Computed values

[collision-limit rate theory on ωB97M-V//ωB97X-D3(BJ)] protolytic elimination of HCl from NiCl₂ + CH₃SH to form Ni(CH₃S)Cl in the gas phase (remark: this method missed its lab check on rates; no saddle was found, and the real rate may be far lower): upper limit to log₁₀ k at 100 °C (high-pressure limit, k in cm³ molecule⁻¹ s⁻¹) = -14.2, upper limit to log₁₀ k at 200 °C (high-pressure limit, k in cm³ molecule⁻¹ s⁻¹) = -13.1, upper limit to log₁₀ k at 300 °C (high-pressure limit, k in cm³ molecule⁻¹ s⁻¹) = -12.3, upper limit to log₁₀ k at 400 °C (high-pressure limit, k in cm³ molecule⁻¹ s⁻¹) = -11.8
[collision-limit rate theory on ωB97M-V//ωB97X-D3(BJ)] the gas-phase oxidative addition Pt(CH3)2(CO) + GeH4 → PtH(GeH3)(CH3)2(CO) (remark: this method missed its lab check on rates; no saddle was found, and the real rate may be far lower; a species has a lower, rearranged form; may be far slower at low pressure; the bond is only partly broken in the product): upper limit to log₁₀ k at 100 °C (high-pressure limit, k in cm³ molecule⁻¹ s⁻¹) = -9.5, upper limit to log₁₀ k at 200 °C (high-pressure limit, k in cm³ molecule⁻¹ s⁻¹) = -9.5, upper limit to log₁₀ k at 300 °C (high-pressure limit, k in cm³ molecule⁻¹ s⁻¹) = -9.4, upper limit to log₁₀ k at 400 °C (high-pressure limit, k in cm³ molecule⁻¹ s⁻¹) = -9.4
[collision-limit rate theory on r2SCAN-D4//ωB97X-D3(BJ)] protolytic elimination of HF from Ga(CH₃O)F₂ + CH₃OH to form Ga(CH₃O)₂F in the gas phase (remark: the same calculation in ωB97M-V missed its lab check on rates; no saddle was found, and the real rate may be far lower): upper limit to log₁₀ k at 100 °C (high-pressure limit, k in cm³ molecule⁻¹ s⁻¹) = -14.1, upper limit to log₁₀ k at 200 °C (high-pressure limit, k in cm³ molecule⁻¹ s⁻¹) = -13.3, upper limit to log₁₀ k at 300 °C (high-pressure limit, k in cm³ molecule⁻¹ s⁻¹) = -12.9, upper limit to log₁₀ k at 400 °C (high-pressure limit, k in cm³ molecule⁻¹ s⁻¹) = -12.5
[collision-limit rate theory on CCSD(T)//ωB97X-D3(BJ)] exchange reaction ZrHF₃(g) + BH₃(g) → ZrH₂F₂(g) + BH₂F(g) (remark: not checked against measurements; no saddle was found, and the real rate may be far lower; the pair may be trapped as a complex): upper limit to log₁₀ k at 100 °C (high-pressure limit, k in cm³ molecule⁻¹ s⁻¹) = -20.7, upper limit to log₁₀ k at 200 °C (high-pressure limit, k in cm³ molecule⁻¹ s⁻¹) = -18.1, upper limit to log₁₀ k at 300 °C (high-pressure limit, k in cm³ molecule⁻¹ s⁻¹) = -16.4, upper limit to log₁₀ k at 400 °C (high-pressure limit, k in cm³ molecule⁻¹ s⁻¹) = -15.2
[collision-limit rate theory on PW6B95-D3(BJ)//ωB97X-D3(BJ)] gas-phase ligand transfer Ta(N(CH₃)₂)5 + Al(CH₃)₃ -> Ta(N(CH₃)₂)4(CH₃) + Al(N(CH₃)₂)(CH₃)₂ (remark: not checked against measurements; no saddle was found, and the real rate may be far lower): upper limit to log₁₀ k at 100 °C (high-pressure limit, k in cm³ molecule⁻¹ s⁻¹) = -9.6, upper limit to log₁₀ k at 200 °C (high-pressure limit, k in cm³ molecule⁻¹ s⁻¹) = -9.6, upper limit to log₁₀ k at 300 °C (high-pressure limit, k in cm³ molecule⁻¹ s⁻¹) = -9.5, upper limit to log₁₀ k at 400 °C (high-pressure limit, k in cm³ molecule⁻¹ s⁻¹) = -9.5
[collision-limit rate theory on ωB97M-V//ωB97X-D3(BJ)] gas-phase protolysis of the rhodium hexafluoroacetylacetonate Rh(hfac)(CO)₂ by CH₃OH to Rh(CH₃O)(CO)₂ + enol Hhfac, Hhfac: hexafluoroacetylacetone (enol), hfac: hexafluoroacetylacetonate (remark: this method missed its lab check on rates; no saddle was found, and the real rate may be far lower): upper limit to log₁₀ k at 100 °C (high-pressure limit, k in cm³ molecule⁻¹ s⁻¹) = -30.7, upper limit to log₁₀ k at 200 °C (high-pressure limit, k in cm³ molecule⁻¹ s⁻¹) = -25.7, upper limit to log₁₀ k at 300 °C (high-pressure limit, k in cm³ molecule⁻¹ s⁻¹) = -22.5, upper limit to log₁₀ k at 400 °C (high-pressure limit, k in cm³ molecule⁻¹ s⁻¹) = -20.2
[collision-limit rate theory on ωB97M-V//ωB97X-D3(BJ)] the gas-phase protolysis Cu(P(CH3)3)(acac) + N2H4 → Cu(P(CH3)3)(NH2NH) + Hacac, Hacac: acetylacetone (enol), acac: acetylacetonate (remark: this method missed its lab check on rates; no saddle was found, and the real rate may be far lower): upper limit to log₁₀ k at 100 °C (high-pressure limit, k in cm³ molecule⁻¹ s⁻¹) = -24.4, upper limit to log₁₀ k at 200 °C (high-pressure limit, k in cm³ molecule⁻¹ s⁻¹) = -20.9, upper limit to log₁₀ k at 300 °C (high-pressure limit, k in cm³ molecule⁻¹ s⁻¹) = -18.7, upper limit to log₁₀ k at 400 °C (high-pressure limit, k in cm³ molecule⁻¹ s⁻¹) = -17.0
[collision-limit rate theory on ωB97M-V//ωB97X-D3(BJ)] exchange reaction TaH₃Cl₂(g) + AlH₃(g) → TaH₄Cl(g) + AlH₂Cl(g) (remark: not checked against measurements; no saddle was found, and the real rate may be far lower; the pair may be trapped as a complex): upper limit to log₁₀ k at 100 °C (high-pressure limit, k in cm³ molecule⁻¹ s⁻¹) = -14.0, upper limit to log₁₀ k at 200 °C (high-pressure limit, k in cm³ molecule⁻¹ s⁻¹) = -12.8, upper limit to log₁₀ k at 300 °C (high-pressure limit, k in cm³ molecule⁻¹ s⁻¹) = -11.9, upper limit to log₁₀ k at 400 °C (high-pressure limit, k in cm³ molecule⁻¹ s⁻¹) = -11.4
[collision-limit rate theory on r2SCAN-D4//ωB97X-D3(BJ)] protolytic elimination of HF from Ta(NH₂)F₄ + NH₃ to form Ta(NH₂)₂F₃ in the gas phase (remark: the same calculation in ωB97M-V missed its lab check on rates; no saddle was found, and the real rate may be far lower): upper limit to log₁₀ k at 100 °C (high-pressure limit, k in cm³ molecule⁻¹ s⁻¹) = -21.1, upper limit to log₁₀ k at 200 °C (high-pressure limit, k in cm³ molecule⁻¹ s⁻¹) = -18.6, upper limit to log₁₀ k at 300 °C (high-pressure limit, k in cm³ molecule⁻¹ s⁻¹) = -16.9, upper limit to log₁₀ k at 400 °C (high-pressure limit, k in cm³ molecule⁻¹ s⁻¹) = -15.7
[collision-limit rate theory on PW6B95-D3(BJ)//ωB97X-D3(BJ)] protolytic elimination of HBr from TaH₃Br₂ + H₂ to form TaH₄Br in the gas phase (remark: the same calculation in ωB97M-V missed its lab check on rates; no saddle was found, and the real rate may be far lower): upper limit to log₁₀ k at 100 °C (high-pressure limit, k in cm³ molecule⁻¹ s⁻¹) = -35.7, upper limit to log₁₀ k at 200 °C (high-pressure limit, k in cm³ molecule⁻¹ s⁻¹) = -29.8, upper limit to log₁₀ k at 300 °C (high-pressure limit, k in cm³ molecule⁻¹ s⁻¹) = -25.9, upper limit to log₁₀ k at 400 °C (high-pressure limit, k in cm³ molecule⁻¹ s⁻¹) = -23.2
[collision-limit rate theory on PBE0-D3(BJ)//ωB97X-D3(BJ)] exchange reaction TaH₃I₂(g) + AlH₃(g) → TaH₄I(g) + AlH₂I(g) (remark: not checked against measurements; no saddle was found, and the real rate may be far lower; one step's saddle wasn't found in DFT; the pair may be trapped as a complex): upper limit to log₁₀ k at 100 °C (high-pressure limit, k in cm³ molecule⁻¹ s⁻¹) = -14.8, upper limit to log₁₀ k at 200 °C (high-pressure limit, k in cm³ molecule⁻¹ s⁻¹) = -13.4, upper limit to log₁₀ k at 300 °C (high-pressure limit, k in cm³ molecule⁻¹ s⁻¹) = -12.5, upper limit to log₁₀ k at 400 °C (high-pressure limit, k in cm³ molecule⁻¹ s⁻¹) = -11.9
[collision-limit rate theory on ωB97M-V//ωB97X-D3(BJ)] gas-phase reaction between Ta(CH₃)₃Cl₂ and SiCl₂ yielding the insertion product Ta(SiCl₃)(CH₃)₃Cl (remark: this method missed its lab check on rates; no saddle was found, and the real rate may be far lower; may be far slower at low pressure): upper limit to log₁₀ k at 100 °C (high-pressure limit, k in cm³ molecule⁻¹ s⁻¹) = -9.6, upper limit to log₁₀ k at 200 °C (high-pressure limit, k in cm³ molecule⁻¹ s⁻¹) = -9.5, upper limit to log₁₀ k at 300 °C (high-pressure limit, k in cm³ molecule⁻¹ s⁻¹) = -9.5, upper limit to log₁₀ k at 400 °C (high-pressure limit, k in cm³ molecule⁻¹ s⁻¹) = -9.7
[collision theory for hard spheres 5 Å across] gas-phase protolysis Al(CH3CH(CH3)O)(CH3)2 + CH3C(O)OH → Al(CH3C(O)O)(CH3)2 + CH3CH(CH3)OH (remark: not checked against measurements; no saddle was found, and the real rate may be far lower): upper limit to log₁₀ k at 100 °C (high-pressure limit, k in cm³ molecule⁻¹ s⁻¹) = -9.5, upper limit to log₁₀ k at 200 °C (high-pressure limit, k in cm³ molecule⁻¹ s⁻¹) = -9.4, upper limit to log₁₀ k at 300 °C (high-pressure limit, k in cm³ molecule⁻¹ s⁻¹) = -9.4, upper limit to log₁₀ k at 400 °C (high-pressure limit, k in cm³ molecule⁻¹ s⁻¹) = -9.3
[collision-limit rate theory on ωB97M-V//ωB97X-D3(BJ)] the gas-phase protolysis RhCl(PF3)2 + H2O2 → Rh(OOH)(PF3)2 + HCl (remark: this method missed its lab check on rates; no saddle was found, and the real rate may be far lower): upper limit to log₁₀ k at 100 °C (high-pressure limit, k in cm³ molecule⁻¹ s⁻¹) = -14.6, upper limit to log₁₀ k at 200 °C (high-pressure limit, k in cm³ molecule⁻¹ s⁻¹) = -13.7, upper limit to log₁₀ k at 300 °C (high-pressure limit, k in cm³ molecule⁻¹ s⁻¹) = -13.1, upper limit to log₁₀ k at 400 °C (high-pressure limit, k in cm³ molecule⁻¹ s⁻¹) = -12.7
[collision-limit rate theory on CCSD(T)//ωB97X-D3(BJ)] exchange reaction HfH₂Cl₂(g) + BH₃(g) → HfH₃Cl(g) + BH₂Cl(g) (remark: not checked against measurements; no saddle was found, and the real rate may be far lower; the pair may be trapped as a complex): upper limit to log₁₀ k at 100 °C (high-pressure limit, k in cm³ molecule⁻¹ s⁻¹) = -26.4, upper limit to log₁₀ k at 200 °C (high-pressure limit, k in cm³ molecule⁻¹ s⁻¹) = -22.7, upper limit to log₁₀ k at 300 °C (high-pressure limit, k in cm³ molecule⁻¹ s⁻¹) = -20.2, upper limit to log₁₀ k at 400 °C (high-pressure limit, k in cm³ molecule⁻¹ s⁻¹) = -18.5
[collision theory for hard spheres 5 Å across] oxidative addition Mo(CH₂CHCHCH₂)₂(g) + SiH₂Cl₂(g) → MoH(CH₂CHCHCH₂)₂(SiHCl₂)(g) (remark: not checked against measurements; no saddle was found, and the real rate may be far lower; one step's saddle wasn't found in DFT; needs a change of spin, so may be far slower; may be far slower at low pressure): upper bound on log10(k∞/cm³ molecule⁻¹ s⁻¹) on the triplet surface at 100 °C = -9.6, upper bound on log10(k∞/cm³ molecule⁻¹ s⁻¹) on the triplet surface at 200 °C = -9.5, upper bound on log10(k∞/cm³ molecule⁻¹ s⁻¹) on the triplet surface at 300 °C = -9.5, upper bound on log10(k∞/cm³ molecule⁻¹ s⁻¹) on the triplet surface at 400 °C = -9.4
[collision-limit rate theory on CCSD(T)//ωB97X-D3(BJ)] vapor-phase conversion of ScBr₃ to Sc((CH₃)₃CNH)Br₂ by protonolysis with (CH₃)₃CNH₂ (byproduct HBr) (remark: the same calculation in ωB97M-V missed its lab check on rates; no saddle was found, and the real rate may be far lower; the pair may be trapped as a complex): upper limit to log₁₀ k at 100 °C (high-pressure limit, k in cm³ molecule⁻¹ s⁻¹) = -21.0, upper limit to log₁₀ k at 200 °C (high-pressure limit, k in cm³ molecule⁻¹ s⁻¹) = -18.9, upper limit to log₁₀ k at 300 °C (high-pressure limit, k in cm³ molecule⁻¹ s⁻¹) = -17.4, upper limit to log₁₀ k at 400 °C (high-pressure limit, k in cm³ molecule⁻¹ s⁻¹) = -16.4
[collision-limit rate theory on ωB97M-V//ωB97X-D3(BJ)] vapor-phase conversion of YCl₃ to Y(CH₃N(CH₃)NH)Cl₂ by protonolysis with (CH₃)₂NNH₂ (byproduct HCl) (remark: this method missed its lab check on rates; no saddle was found, and the real rate may be far lower; the pair may be trapped as a complex): upper limit to log₁₀ k at 100 °C (high-pressure limit, k in cm³ molecule⁻¹ s⁻¹) = -16.1, upper limit to log₁₀ k at 200 °C (high-pressure limit, k in cm³ molecule⁻¹ s⁻¹) = -14.9, upper limit to log₁₀ k at 300 °C (high-pressure limit, k in cm³ molecule⁻¹ s⁻¹) = -14.1, upper limit to log₁₀ k at 400 °C (high-pressure limit, k in cm³ molecule⁻¹ s⁻¹) = -13.6
[collision theory for hard spheres 5 Å across] gas-phase oxidative addition Ir(EtCp) + HBr → IrH(EtCp)Br (remark: not checked against measurements; no saddle was found, and the real rate may be far lower; needs a change of spin, so may be far slower; may be far slower at low pressure): base-10 logarithm of an upper bound to the singlet-path bimolecular rate constant in cm³ molecule⁻¹ s⁻¹ at 100 °C in the high-pressure limit = -9.6, base-10 logarithm of an upper bound to the singlet-path bimolecular rate constant in cm³ molecule⁻¹ s⁻¹ at 200 °C in the high-pressure limit = -9.5, base-10 logarithm of an upper bound to the singlet-path bimolecular rate constant in cm³ molecule⁻¹ s⁻¹ at 300 °C in the high-pressure limit = -9.5, base-10 logarithm of an upper bound to the singlet-path bimolecular rate constant in cm³ molecule⁻¹ s⁻¹ at 400 °C in the high-pressure limit = -9.4
[collision-limit rate theory on r2SCAN-D4//ωB97X-D3(BJ)] protolytic elimination of HF from HfF₄ + H₂O₂ to form Hf(OOH)F₃ in the gas phase (remark: the same calculation in ωB97M-V missed its lab check on rates; no saddle was found, and the real rate may be far lower): upper limit to log₁₀ k at 100 °C (high-pressure limit, k in cm³ molecule⁻¹ s⁻¹) = -13.3, upper limit to log₁₀ k at 200 °C (high-pressure limit, k in cm³ molecule⁻¹ s⁻¹) = -12.4, upper limit to log₁₀ k at 300 °C (high-pressure limit, k in cm³ molecule⁻¹ s⁻¹) = -11.9, upper limit to log₁₀ k at 400 °C (high-pressure limit, k in cm³ molecule⁻¹ s⁻¹) = -11.5
[collision-limit rate theory on CCSD(T)//ωB97X-D3(BJ)] vapor-phase conversion of YCl₃ to Y(CH₃CH(CH₃)O)Cl₂ by protonolysis with CH₃CH(CH₃)OH (byproduct HCl) (remark: the same calculation in ωB97M-V missed its lab check on rates; no saddle was found, and the real rate may be far lower; the pair may be trapped as a complex): upper limit to log₁₀ k at 100 °C (high-pressure limit, k in cm³ molecule⁻¹ s⁻¹) = -13.1, upper limit to log₁₀ k at 200 °C (high-pressure limit, k in cm³ molecule⁻¹ s⁻¹) = -12.5, upper limit to log₁₀ k at 300 °C (high-pressure limit, k in cm³ molecule⁻¹ s⁻¹) = -12.1, upper limit to log₁₀ k at 400 °C (high-pressure limit, k in cm³ molecule⁻¹ s⁻¹) = -11.8
[collision-limit rate theory on PW6B95-D3(BJ)//ωB97X-D3(BJ)] the gas-phase protolysis CuI + CH3CH(CH3)OH → Cu(CH3CH(CH3)O) + HI (remark: the same calculation in ωB97M-V missed its lab check on rates; no saddle was found, and the real rate may be far lower; the pair may be trapped as a complex): upper limit to log₁₀ k at 100 °C (high-pressure limit, k in cm³ molecule⁻¹ s⁻¹) = -33.3, upper limit to log₁₀ k at 200 °C (high-pressure limit, k in cm³ molecule⁻¹ s⁻¹) = -28.4, upper limit to log₁₀ k at 300 °C (high-pressure limit, k in cm³ molecule⁻¹ s⁻¹) = -25.3, upper limit to log₁₀ k at 400 °C (high-pressure limit, k in cm³ molecule⁻¹ s⁻¹) = -23.0
[collision-limit rate theory on PW6B95-D3(BJ)//ωB97X-D3(BJ)] protolytic elimination of HF from Nb(NH₂)₂F₃ + NH₃ to form Nb(NH₂)₃F₂ in the gas phase (remark: the same calculation in ωB97M-V missed its lab check on rates; no saddle was found, and the real rate may be far lower; a second search found a slower path, over a saddle): upper limit to log₁₀ k at 100 °C (high-pressure limit, k in cm³ molecule⁻¹ s⁻¹) = -21.8, upper limit to log₁₀ k at 200 °C (high-pressure limit, k in cm³ molecule⁻¹ s⁻¹) = -19.2, upper limit to log₁₀ k at 300 °C (high-pressure limit, k in cm³ molecule⁻¹ s⁻¹) = -17.5, upper limit to log₁₀ k at 400 °C (high-pressure limit, k in cm³ molecule⁻¹ s⁻¹) = -16.2
[collision-limit rate theory on ωB97M-V//ωB97X-D3(BJ)] exchange reaction TiH₂F₂(g) + AlH₃(g) → TiH₃F(g) + AlH₂F(g) (remark: not checked against measurements; no saddle was found, and the real rate may be far lower; the pair may be trapped as a complex): upper limit to log₁₀ k at 100 °C (high-pressure limit, k in cm³ molecule⁻¹ s⁻¹) = -14.8, upper limit to log₁₀ k at 200 °C (high-pressure limit, k in cm³ molecule⁻¹ s⁻¹) = -13.5, upper limit to log₁₀ k at 300 °C (high-pressure limit, k in cm³ molecule⁻¹ s⁻¹) = -12.7, upper limit to log₁₀ k at 400 °C (high-pressure limit, k in cm³ molecule⁻¹ s⁻¹) = -12.1
[collision-limit rate theory on ωB97M-V//ωB97X-D3(BJ)] protolytic elimination of HI from Hf(NH₂)₂I₂ + NH₃ to form Hf(NH₂)₃I in the gas phase (remark: this method missed its lab check on rates; no saddle was found, and the real rate may be far lower; a second search found a slower path, over a saddle): upper limit to log₁₀ k at 100 °C (high-pressure limit, k in cm³ molecule⁻¹ s⁻¹) = -20.0, upper limit to log₁₀ k at 200 °C (high-pressure limit, k in cm³ molecule⁻¹ s⁻¹) = -17.7, upper limit to log₁₀ k at 300 °C (high-pressure limit, k in cm³ molecule⁻¹ s⁻¹) = -16.1, upper limit to log₁₀ k at 400 °C (high-pressure limit, k in cm³ molecule⁻¹ s⁻¹) = -15.0
[collision-limit rate theory on ωB97M-V//ωB97X-D3(BJ)] gas-phase abstraction from MoO₂Br₂ by GeH₃ to form MoO₂Br and GeH₃Br (remark: not checked against measurements; no saddle was found, and the real rate may be far lower): upper limit to log₁₀ k at 100 °C (high-pressure limit, k in cm³ molecule⁻¹ s⁻¹) = -9.5, upper limit to log₁₀ k at 200 °C (high-pressure limit, k in cm³ molecule⁻¹ s⁻¹) = -9.5, upper limit to log₁₀ k at 300 °C (high-pressure limit, k in cm³ molecule⁻¹ s⁻¹) = -9.5, upper limit to log₁₀ k at 400 °C (high-pressure limit, k in cm³ molecule⁻¹ s⁻¹) = -9.4
[collision-limit rate theory on CCSD(T)//ωB97X-D3(BJ)] protolytic elimination of HF from Ti(NH₂)₂F₂ + NH₃ to form Ti(NH₂)₃F in the gas phase (remark: the same calculation in ωB97M-V missed its lab check on rates; no saddle was found, and the real rate may be far lower): upper limit to log₁₀ k at 100 °C (high-pressure limit, k in cm³ molecule⁻¹ s⁻¹) = -23.1, upper limit to log₁₀ k at 200 °C (high-pressure limit, k in cm³ molecule⁻¹ s⁻¹) = -20.2, upper limit to log₁₀ k at 300 °C (high-pressure limit, k in cm³ molecule⁻¹ s⁻¹) = -18.3, upper limit to log₁₀ k at 400 °C (high-pressure limit, k in cm³ molecule⁻¹ s⁻¹) = -16.9
[collision-limit rate theory on CCSD(T)//ωB97X-D3(BJ)] exchange reaction CuI(g) + TiCl₄(g) → CuCl(g) + TiCl₃I(g) (remark: not checked against measurements; no saddle was found, and the real rate may be far lower; one step's saddle wasn't found in DFT): upper limit to log₁₀ k at 100 °C (high-pressure limit, k in cm³ molecule⁻¹ s⁻¹) = -15.6, upper limit to log₁₀ k at 200 °C (high-pressure limit, k in cm³ molecule⁻¹ s⁻¹) = -14.2, upper limit to log₁₀ k at 300 °C (high-pressure limit, k in cm³ molecule⁻¹ s⁻¹) = -13.3, upper limit to log₁₀ k at 400 °C (high-pressure limit, k in cm³ molecule⁻¹ s⁻¹) = -12.6
[collision-limit rate theory on PBE0-D3(BJ)//ωB97X-D3(BJ)] exchange reaction ScH₂Cl(g) + SiH₄(g) → ScH₃(g) + SiH₃Cl(g) (remark: not checked against measurements; no saddle was found, and the real rate may be far lower): upper limit to log₁₀ k at 100 °C (high-pressure limit, k in cm³ molecule⁻¹ s⁻¹) = -29.9, upper limit to log₁₀ k at 200 °C (high-pressure limit, k in cm³ molecule⁻¹ s⁻¹) = -25.5, upper limit to log₁₀ k at 300 °C (high-pressure limit, k in cm³ molecule⁻¹ s⁻¹) = -22.6, upper limit to log₁₀ k at 400 °C (high-pressure limit, k in cm³ molecule⁻¹ s⁻¹) = -20.6
[collision-limit rate theory on PBE0-D3(BJ)//ωB97X-D3(BJ)] protolytic elimination of HF from ZrH₂F₂ + H₂ to form ZrH₃F in the gas phase (remark: the same calculation in ωB97M-V missed its lab check on rates; no saddle was found, and the real rate may be far lower): upper limit to log₁₀ k at 100 °C (high-pressure limit, k in cm³ molecule⁻¹ s⁻¹) = -40.0, upper limit to log₁₀ k at 200 °C (high-pressure limit, k in cm³ molecule⁻¹ s⁻¹) = -33.3, upper limit to log₁₀ k at 300 °C (high-pressure limit, k in cm³ molecule⁻¹ s⁻¹) = -28.9, upper limit to log₁₀ k at 400 °C (high-pressure limit, k in cm³ molecule⁻¹ s⁻¹) = -25.8
[collision-limit rate theory on ωB97M-V//ωB97X-D3(BJ)] the gas-phase ligand exchange RhCl(CO)2 + Ga(CH3)3 → Rh(CH3)(CO)2 + Ga(CH3)2Cl (remark: not checked against measurements; no saddle was found, and the real rate may be far lower; the pair may be trapped as a complex): upper limit to log₁₀ k at 100 °C (high-pressure limit, k in cm³ molecule⁻¹ s⁻¹) = -9.6, upper limit to log₁₀ k at 200 °C (high-pressure limit, k in cm³ molecule⁻¹ s⁻¹) = -9.5, upper limit to log₁₀ k at 300 °C (high-pressure limit, k in cm³ molecule⁻¹ s⁻¹) = -9.5, upper limit to log₁₀ k at 400 °C (high-pressure limit, k in cm³ molecule⁻¹ s⁻¹) = -9.5
[collision-limit rate theory on r2SCAN-D4//ωB97X-D3(BJ)] protolytic elimination of HBr from Sc(OH)₂Br + H₂O to form Sc(OH)₃ in the gas phase (remark: the same calculation in ωB97M-V missed its lab check on rates; no saddle was found, and the real rate may be far lower; a structure keeps a stray imaginary mode): upper limit to log₁₀ k at 100 °C (high-pressure limit, k in cm³ molecule⁻¹ s⁻¹) = -17.2, upper limit to log₁₀ k at 200 °C (high-pressure limit, k in cm³ molecule⁻¹ s⁻¹) = -15.5, upper limit to log₁₀ k at 300 °C (high-pressure limit, k in cm³ molecule⁻¹ s⁻¹) = -14.4, upper limit to log₁₀ k at 400 °C (high-pressure limit, k in cm³ molecule⁻¹ s⁻¹) = -13.6